We ran harmonic transition-state theory on rev-vdW-DF2 on the decomposition of SiH4* to SiH3* + H* over Co/Si-terminated CoSi(100) in the presence of preadsorbed atomic chlorine (8.5 atoms/nm²) (lateral cell area: 1.17 nm²) (remark: this method missed its lab check on clean surfaces' barriers; the surface itself rearranges) and found that its log10(k_f/s⁻¹) at 200 °C is 1.8, its log10(k_f/s⁻¹) at 300 °C is 3.3, its log10(k_f/s⁻¹) at 400 °C is 4.3, its log10 k_b (s⁻¹ per site, unit coverages) at 300 °C is 7.9 and its log10 of the reactive uptake coefficient at 300 °C, excluding site blocking by the layer is -8.8. When WCl5(a) + BH2(a) → WCl4(a) + BH2Cl(a) on a W(110) surface is calculated with harmonic transition-state theory on RPBE//rev-vdW-DF2 (remark: only an estimate, as no saddle converged), the 200 °C forward rate constant per site at unit coverages, log10(k/s⁻¹) is 10.8, the 300 °C forward rate constant per site at unit coverages, log10(k/s⁻¹) is 10.8, the 400 °C forward rate constant per site at unit coverages, log10(k/s⁻¹) is 10.9 and the log10 k_b (s⁻¹ per site, unit coverages) at 300 °C is 11.9. When the decomposition of chemisorbed or physisorbed CH3CHCH to surface-bound CH3CCH and H on N/Ti-terminated TiN(100) is calculated with harmonic transition-state theory on RPBE//rev-vdW-DF2, the log10(k_f/s⁻¹) at 200 °C is -4.4, the log10(k_f/s⁻¹) at 300 °C is -1.4, the log10(k_f/s⁻¹) at 400 °C is 0.6 and the log10 k_b (s⁻¹ per site, unit coverages) at 300 °C is 11.5. When the elementary step *SiHOC(CH3)(CHC(CH3)(O)) → *SiOC(CH3)(CHC(CH3)(O)) + *H on the Si termination of IrSi(011) (cell axes b < a < c) is calculated with harmonic transition-state theory on r2SCAN+rVV10//rev-vdW-DF2 (remark: the same calculation in rev-vdW-DF2 missed its lab check on barriers), the log10(k_f/s⁻¹) at 200 °C is 3.8, the log10(k_f/s⁻¹) at 300 °C is 5.5, the log10(k_f/s⁻¹) at 400 °C is 6.7 and the log10 k_b (s⁻¹ per site, unit coverages) at 300 °C is 9.1.